Calculated properties

At the r2SCAN+rVV10//rev-vdW-DF2 level, the MoF2* + H* → MoF* + HF* step on the (321) surface of Mo (remark: this method puts whole depositions too far uphill) shows a reaction energy at infinite separation of the adsorbed species of 1.70 eV.

At the rev-vdW-DF2 level, SiH2I2(ads) → SiHI2(ads) + H(ads) on Si-terminated RhSi(011) (MnP type, axes b < a < c) (remark: not checked against measurements) shows a reaction energy at infinite separation of the adsorbed species of -1.41 eV.

At the rev-vdW-DF2 on r2SCAN+rVV10 geometries level, the reaction Si-O + HF → Si-F + H-O of one molecule with one Si-O bond in borosilicate glass with four B to 15 Si (modelled as Si30B8O72) (at one 1.63 Å bond picked for a low transition state, with the attacked Si bonded to 4 O, and the leaving O to 2 Si at an angle of 133° to the bond) (remark: the same calculation in r2SCAN+rVV10 missed its lab check on reaction energies; the glass is a bond-switching model) shows a reaction energy relative to the gas-phase molecule and the pristine glass (negative = exothermic) of 0.03 eV.

At the HSE06-D3(BJ)//r2SCAN+rVV10 level, the reaction [C2H5O]* + Ru(tmm)(CO)3 → [C2H5O]Ru(tmm)(CO)2* + CO (Ru(tmm)(CO)3 = tricarbonyl(trimethylenemethane)ruthenium) at a full inhibitor layer of ethanol (bound by EtOH + OH* → C2H5O* + H2O; 5.6 per nm²), less one molecule per cell, on Cu2O(100) surface bearing 5.6 bridging OH groups per nm², representing the native oxide of copper (1.43 nm² of surface per supercell) (remark: not checked against measurements; a surface atom is drawn up, over an unknown barrier) shows a reaction energy from the separated reactants to the adsorbed products of 2.06 eV and an overall reaction energy, separated reactants to separated products of 3.02 eV.

At the optB88-vdW//rev-vdW-DF2 level, the loss of one H atom from adsorbed SiH2 to the Ni(111) surface, leaving SiH* and H* (remark: not checked against measurements) shows a reaction energy at infinite separation of the adsorbed species of -0.32 eV.

At the RPBE//rev-vdW-DF2 level, splitting of chemisorbed C2H5 into adsorbed C2H4 and a hydrogen adatom on Si-terminated NbSi2(10-12) (remark: not checked against measurements) shows a reaction energy at infinite separation of the adsorbed species of 0.39 eV.

At the optB88-vdW//rev-vdW-DF2 level, the elementary step Co(CH2CHCH2)(CO)* → Co(CO)* + CH2CHCH2* on CoSi(100) with mixed Co/Si termination (remark: this method puts whole depositions too far uphill) shows a reaction energy at infinite separation of the adsorbed species of 0.32 eV.

At the rev-vdW-DF2 level, the CCHCHCHC(C)CHC* + O* → CCHC(C)CHCHCC* + OH* step on the (0001) surface of Ru (remark: not checked against measurements) shows a reaction energy at infinite separation of the adsorbed species of 0.97 eV.